First-principles data

formula; case; method; result
second intermediate (Int2) for OH⁻ attack on Si(OH)3-Ge(SiH3)3 (a cluster representing SiGe) leading to Si–Ge bond rupture in water; "3 further explicit waters, etchant at 1 mol/L, associative path; at this point: with the bond broken and a new group on the center"; B3LYP-D4/C-PCM; Si–Ge distance to the leaving group 4.981 angstrom
the intermediate in the aqueous cleavage of the Si-Ge bond of SiH(GeH3)(OH)-GeH3 (a cluster model of SiGe) by water (helped by H3PO4); "3 further explicit waters, etchant at 1 mol/L, direct path with no adduct; at this point: with the bond broken and a new group on the center"; B3LYP-D4/C-PCM; Si–Ge distance to the leaving group 4.269 angstrom
second intermediate in the aqueous cleavage of the Si-Ge bond of SiH-Ge at a corner of a ten-atom cage cut from silicon and capped with H, as on a (111) face, with Si elsewhere (a cluster model of SiGe) by HF2⁻; "3 further explicit waters, etchant at 1 mol/L, associative path; at this point: with the bond broken and a new group on the center"; B3LYP-D4/C-PCM; "Si–Ge distance to the leaving group 3.613 angstrom; interatomic distance between Si and F in the new bond 1.680 angstrom; entering group–reaction centre–leaving group bond angle 168 deg"